Computed values

C14H12Co3N2O12 (P-1) by r²SCAN+rVV10 -> E_form -0.6 eV atom⁻¹